Computed values

breakdown of CH3NC(CH3)(O)NCH3 already adsorbed on ruthenium (10-15) into CH3NC(CH3)O* and CH3N* was studied in harmonic transition-state theory on optB88-vdW//rev-vdW-DF2 (remark: the same calculation in rev-vdW-DF2 missed its lab check on barriers), where its log10(k_f/s⁻¹) at 200 °C equals 9.2, its log10(k_f/s⁻¹) at 300 °C equals 10.1, its log10(k_f/s⁻¹) at 400 °C equals 10.7 and its log10 of the reverse rate constant in s⁻¹ at 300 °C, per site at unit coverages equals -5.7.

Within r2SCAN+rVV10//rev-vdW-DF2, the reaction Al(CH3CH(CH2)CH3)2(Cp)* → Al(CH3CH(CH2)CH3)(Cp)* + CH3CH(CH2)CH3* on Al-terminated RuAl(100) (remark: this method puts whole depositions too far uphill) is found to have an energy of reaction with all species adsorbed separately of 0.03 eV.